With DFT (r2SCAN), we obtain for Sr2Sn [Pnma] (temperature: 300) a lattice contribution to the thermal conductivity at 300 K, maximized over direction (Boltzmann equation, r2SCAN functional) of 1.08 W/(m·K), an isotope-pure κph at T = 300 K, averaged over directions (BTE, r2SCAN) of 1.06 W/(m·K), a four-phonon (4ph) share of scattering among the phonons responsible for heat transport at 300 K from the Peierls–Boltzmann equation in r2SCAN of 9.0 %, a MFP below which phonons contribute 50% of κ_lat at 300 K (r²SCAN, BTE) of 11.5 nm, a r2SCAN phonon thermal conductivity in the a direction at 300 K from Boltzmann transport theory of 1.02 W/(m·K) and a phonon thermal conductivity along b at 300 K from r²SCAN Boltzmann transport calculations of 1.08 W/(m·K).
Calculations on AgIn3As2Se2 [P-4m2] (temperature: 300) with DFT (r2SCAN) (remark: without scattering by electrons) yield a lattice contribution to the thermal conductivity at 300 K, maximized over direction (Boltzmann equation, r2SCAN functional) of 2.59 W/(m·K), an isotope-pure κph at T = 300 K, averaged over directions (BTE, r2SCAN) of 2.13 W/(m·K), a r2SCAN phonon thermal conductivity in the a direction at 300 K from Boltzmann transport theory of 2.59 W/(m·K), a phonon thermal conductivity along b at 300 K from r²SCAN Boltzmann transport calculations of 2.59 W/(m·K) and a c-axis lattice thermal conductivity at 300 K from the Boltzmann transport equation with r2SCAN of 1.20 W/(m·K).
Calculations on Ge2Te3 [P-31m] (temperature: 300) with r²SCAN+rVV10 (remark: without scattering by electrons) yield a lattice contribution to the thermal conductivity at 300 K, maximized over direction (Boltzmann equation, r2SCAN functional) of 2.40 W/(m·K), a r2SCAN phonon thermal conductivity in the a direction at 300 K from Boltzmann transport theory of 2.40 W/(m·K), a phonon thermal conductivity along b at 300 K from r²SCAN Boltzmann transport calculations of 2.40 W/(m·K) and a c-axis lattice thermal conductivity at 300 K from the Boltzmann transport equation with r2SCAN of 0.95 W/(m·K).
Calculations on ZnHfF6 [Fm-3m] (temperature: 300) with DFT (r2SCAN) yield a lattice contribution to the thermal conductivity at 300 K, maximized over direction (Boltzmann equation, r2SCAN functional) of 3.75 W/(m·K), an isotope-pure κph at T = 300 K, averaged over directions (BTE, r2SCAN) of 3.15 W/(m·K), a four-phonon (4ph) share of scattering among the phonons responsible for heat transport at 300 K from the Peierls–Boltzmann equation in r2SCAN of 19.0 %, a MFP below which phonons contribute 50% of κ_lat at 300 K (r²SCAN, BTE) of 9.4 nm, a r2SCAN phonon thermal conductivity in the a direction at 300 K from Boltzmann transport theory of 2.84 W/(m·K) and a phonon thermal conductivity along b at 300 K from r²SCAN Boltzmann transport calculations of 2.84 W/(m·K).